Simulation summary

With ωB97M-V/SMD//B3LYP-D4, we obtain for H₃O⁺-mediated Si–C bond hydrolysis in Si(OH)₃–CH₃ (low-k SiCOH cluster model) in aqueous solution (reactants plus 2 explicit H2O, etchant conc. 1 M, dissociative mechanism) (remark: this method missed its lab check; in ωB97M-V/SMD it lies below a neighboring minimum, so is no barrier from that side; probably too high, as the hydronium must stay beside the bond) a Gibbs energy of the second transition state relative to the separated reactants (H transfer, 25 °C) of 134.0 kJ/mol.
With PBE0-D3(BJ)/SMD//B3LYP-D4, we obtain for the Si-Si oxidation step for Si in HCl/H₂O₂/H2O solution (cluster model: SiH₂(OH)-SiH₃) (3 extra waters included explicitly, relative to the preassociated etchant at 1 M, multistep oxidation path) (remark: this method missed its lab check; in ωB97M-V/SMD it lies below a neighboring minimum, so is no barrier from that side) a Gibbs energy of the second transition state relative to the separated reactants (H transfer, 25 °C) of 39.2 kJ/mol.